First-principles data

At the PET-MAD-S 1.6 (machine-learned potential) level, Nb$_\text{V}$ in tetragonal Sc$_2$VNi$_9$ (P4/mmm) (substituted fraction x = 1/4) shows a ΔE$_{sub}$ of -0.14 eV.

At the r2SCAN level, As$_\text{S}$ (next to 3 Cr and 1 Ni) in tetragonal Cr$_4$NiGaS$_8$ (I$\bar{4}$m2) (substituted fraction x = 1/16) (remark: doubtful: it includes the strain energy of another functional's geometry) shows a ΔE$_{sub}$ of 1.61 eV.

At the r2SCAN+rVV10 level, Zn$_\text{In}$ in rhombohedral ordered In$_{0.5}$Ga$_{0.5}$AlO$_3$ (R3m) (substituted fraction x = 1/4) shows a ΔE$_{sub}$ of 2.34 eV.

At the SevenNet-0 (machine-learned potential) level, V substituting for Ti (3-fold site) in Ti2CoAl (Cm) (1 in 18) shows a ΔE$_{sub}$ of 0.48 eV.

According to PET-OMat-S (machine-learned potential), Ta$_\text{Sc}$ in rhombohedral Sc$_2$Pd$_4$ZnIn (R$\bar{3}$m) (substituted fraction x = 1/8) has a ΔE$_{sub}$ of 1.91 eV.

At the r2SCAN level, Ni$_\text{Cu}$ in tetragonal Pt$_2$CuAl (P4/mmm) (substituted fraction x = 1/8) shows a ΔE$_{sub}$ of 0.18 eV.

At the r2SCAN level, Nb substituting for Mo (site 2 of 4) in TaMo15 (Pm-3m) (1 in 30) shows a ΔE$_{sub}$ of -0.41 eV.

At the PBEsol level, Se$_\text{As}$ in orthorhombic Al$_3$BP$_3$As (Pmm2) (substituted fraction x = 1/4) shows a ΔE$_{sub}$ of -0.10 eV.

According to MS0, Cl substituting for S (site 4 of 4) in Cd5ZnS6 (R3) (1 in 12) (remark: doubtful: it includes the strain energy of another functional's geometry) has a ΔE$_{sub}$ of 0.99 eV.

At the rev-vdW-DF2 level, Cu substituting for Fe in FeB4 (Pnnm) (1 in 8) (remark: doubtful: it includes the strain energy of another functional's geometry) shows a ΔE$_{sub}$ of 3.18 eV.

According to PET-MAD-S 1.6+D3(BJ) (machine-learned potential), Ca$_\text{Mg}$ in orthorhombic MgAuCuO$_4$ (Imma) (substituted fraction x = 1/4) has a ΔE$_{sub}$ of -0.83 eV.

At the HSE06 level, Bi substituting for Zn in Sr2ZnS3 (Pnma) (1 in 8) (remark: doubtful: it includes the strain energy of another functional's geometry) shows a ΔE$_{sub}$ of 3.99 eV.

At the optB86b-vdW level, Sn$_\text{Si}$ (site 2 of 2) in orthorhombic Ca$_2$AgSi$_3$ (Fmmm) (substituted fraction x = 1/12) (remark: doubtful: it includes the strain energy of another functional's geometry) shows a ΔE$_{sub}$ of 0.47 eV.

At the r2SCAN+SOC level, Sc$_\text{Sr}$ (site 1 of 2) in rhombohedral BaSr$_2$Cu (R3m) (substituted fraction x = 1/14) (remark: doubtful: it includes the strain energy of another functional's geometry) shows a ΔE$_{sub}$ of 0.71 eV.

At the HSE06 level, Hg$_\text{Ag}$ (site 2 of 3) in hexagonal Ni$_2$AgIn (P$\bar{6}$m2) (substituted fraction x = 1/9) shows a ΔE$_{sub}$ of -0.56 eV.

According to LDA, Ge$_\text{Si}$ in tetragonal ordered MgSn$_{0.5}$Si$_{0.5}$N$_2$ (I$\bar{4}$2m) (substituted fraction x = 1/5) (remark: doubtful: it includes the strain energy of another functional's geometry) has a ΔE$_{sub}$ of 2.37 eV.

At the r2SCAN level, Mo$_\text{V}$ (next to 1 Rh and 13 V) in tetragonal V$_7$Rh (I4/mmm) (substituted fraction x = 1/28) shows a ΔE$_{sub}$ of -0.10 eV.

At the HSE06 level, Br$_\text{O}$ in pyrite-type magnesium peroxide (substituted fraction x = 1/32) (remark: doubtful: it includes the strain energy of another functional's geometry) shows a ΔE$_{sub}$ of 3.91 eV.

At the SevenNet-l3i5 (machine-learned potential) level, Pt$_\text{Ni}$ in hexagonal CoNiAl$_6$ (P$\bar{6}$m2) (substituted fraction x = 1/4) shows a ΔE$_{sub}$ of -1.18 eV.

At the r2SCAN+D3(BJ)-ATM level, Te$_\text{Sb}$ (next to 1 Al and 3 Ga) in monoclinic ordered Ga$_{0.625}$Al$_{0.375}$As$_{0.75}$Sb$_{0.25}$ (Pm) (substituted fraction x = 1/4) shows a ΔE$_{sub}$ of 0.54 eV.

At the r2SCAN level, Ga$_\text{Ni}$ (site 1 of 2) in α-nickel molybdate (substituted fraction x = 1/4) shows a ΔE$_{sub}$ of -0.57 eV.

According to r2SCAN, Al$_\text{Cd}$ (site 3 of 4) in monoclinic Cd$_4$Hg$_3$Te$_7$ (C2) (substituted fraction x = 1/8) has a ΔE$_{sub}$ of 0.97 eV.

According to HSE06, Si$_\text{Ga}$ in rhombohedral LaPt$_4$CuGa$_2$ (R$\bar{3}$m) (substituted fraction x = 1/8) has a ΔE$_{sub}$ of -0.10 eV.

According to PET-MAD-S 1.6 (machine-learned potential), P substituting for Bi in NiBiTe (P3m1) (1 in 9) has a ΔE$_{sub}$ of 0.29 eV.